Computed values

We ran binary-encounter-Bethe (BEB) theory on Hartree-Fock orbitals with an ωB97M-V threshold on gaseous MoSCl3 (name: trichlorosulfidomolybdenum) (remark: not checked against measurements; Hartree-Fock's electronic state may differ from DFT's) and found that its rate coefficient for ionization by electron impact (Maxwell–Boltzmann distribution, k_BT_e = 2 eV) is 3e-16 m³/s, its rate coefficient for ionization by electron impact (Maxwell–Boltzmann distribution, k_BT_e = 3 eV) is 2.7e-15 m³/s, its rate coefficient for ionization by electron impact (Maxwell–Boltzmann distribution, k_BT_e = 5 eV) is 2e-14 m³/s and its rate coefficient for ionization by electron impact (Maxwell–Boltzmann distribution, k_BT_e = 10 eV) is 1.1e-13 m³/s.
When I adatom on the Al-terminated (100) surface of RuAl is calculated with detailed balance with unit sticking on RPBE//rev-vdW-DF2 (remark: the same calculation in rev-vdW-DF2 missed its lab check on binding energies), the lg(k_des/s⁻¹) at T = 200 °C is -15.1, the lg(k_des/s⁻¹) at T = 300 °C is -10.0 and the lg(k_des/s⁻¹) at T = 400 °C is -6.5.
We ran harmonic transition-state theory on r²SCAN+rVV10//rev-vdW-DF2 on the reaction cyclo[CCHCHCHCH]* → CHCHCHCHC* on Ru/Si-terminated CsCl-type RuSi(110) (remark: the same calculation in rev-vdW-DF2 missed its lab check on barriers) and found that its log10 k_fwd (s⁻¹) at 200 °C is -1.0, its log10 k_fwd (s⁻¹) at 300 °C is 1.5 and its log10 k_fwd (s⁻¹) at 400 °C is 3.2.
We ran optB88-vdW//rev-vdW-DF2 on PF2 adsorbed on Ni-terminated δ-Ni2Si(100) (axes b < a < c) (remark: the same calculation in rev-vdW-DF2 missed its lab check) and found that its ΔE_form with HF, PH3 and H2 gases as the energy reference is -2.31 eV.
When the complex formed by a F dopant on an O site and an Al dopant on a Si site in alpha-quartz SiO2 (charge +1, spin 1/2, about C1 symmetry, nucleus: O with 2 Si at 1.60 to 1.62 Å, 5.03 Å from the atom with the most spin) is calculated with r²SCAN on HSE06 geometries (remark: HSE06, which gave the structure, may spread the hole too far), the oxygen-17 quadrupole coupling constant (QCC) is -4.84 MHz and the Voronoi spin population of the atom is 0.025 electrons.
We ran ωB97M-V/SMD//B3LYP-D4 on the aqueous cleavage of the Hf-O bond of Hf(OH)3-OAl(OH)2(H2O) (a cluster model of doped or mixed HfO2) by H3PO4 (plus 3 explicit H2O, etchant conc. 1 M, route beginning with attachment of the incoming group to the metal) (remark: this method missed its lab check; no saddle was found, so a constrained structure stands in for it; in ωB97M-V/SMD it lies below a neighboring minimum, so is no barrier from that side; includes the metal's uptake of water; the metal may hold too few waters; forms with a further bridge, which can be much lower, were left out) and found that its G_rel of the 1st TS (forming Hf–O bond, 25 °C, zero at separated reactants) is -39.8 kJ/mol.
We ran scalar-relativistic r²SCAN on an isolated neutral Mo–W atom pair (lowest state found, impact parameter b = 0, vs. Ecm) (remark: not checked against measurements) and found that its apsis of the collision at 300 eV is 0.936 angstrom, its apsis of the collision at 1000 eV is 0.710 angstrom and its apsis of the collision at 3000 eV is 0.523 angstrom.
We ran r²SCAN+rVV10 on the band of the wag of NH2 bonded to two Si (one mode per cell) at the reacting site after the step N-MoCl4* + NH3 → N-MoCl3(NH2)* + HCl (earlier: MoCl5 binds at N-H and loses Cl as HCl; one surface proton had also moved) on (0001)-oriented β-Si3N4 with 6.0 NH2 and 6.0 NH surface species per nm² (slab model with a cell area of 1.5 nm²) (remark: not checked against measurements; the product may have lower forms) and found that its IR intensity per cell with the field normal to the surface is 7.7 km/mol.
We ran scalar-relativistic LDA on an isolated neutral Fe–Sr atom pair (lowest-energy state found, separate α and β spatial orbitals) (remark: unlike r2SCAN's) and found that its number of spin-up minus spin-down electrons with the atoms 0.45 Å apart is 2, its number of spin-up minus spin-down electrons with the atoms 0.5 Å apart is 0.00 and its number of spin-up minus spin-down electrons with the atoms 1.5 Å apart is 0.00.
We ran ωB97M-V without VV10//ωB97X-D3(BJ) on gaseous SiMe(OEt) (name: ethoxo(methyl)silicon) (remark: not checked against measurements) and found that its mean electronic polarisability at zero frequency is 11.5 Å³.
When the gas-phase dissociation InCl2(NHtBu)⁺ → InCl2 + NHtBu⁺ (rearranged) is calculated with ωB97M-V//ωB97X-D3(BJ) (remark: not checked against measurements; the ion is at best metastable), the dissociation energy at 0 K is -0.66 eV.
When gaseous Mo(dmae) (name: (2-dimethylaminoethoxo)molybdenum) is calculated with ωB97M-V//ωB97X-D3(BJ), the molybdenum 5s content of the orbital vacated by vertical electron removal is 59 %, the molybdenum 4d content of the orbital vacated by vertical electron removal is 21 %, the nitrogen 2p content of the orbital vacated by vertical electron removal is 8 %, the fraction of the vertically ionized orbital outside the occupied free-atom shells is 7 % and the RMS radius of the orbital vacated by vertical ionization is 2.0 angstrom.